First-principles data

| Formula | Symmetry | Theory | Density of states within about 0.2 eV of the Fermi level [states/eV per atom] |
|---|---|---|---|
| tetragonal Ti₄IrPt | No. 123 | r2SCAN-L | 0.527 |
| hexagonal Y₃NiAl₃Ge₂ | No. 189 | GAM | 0.417 |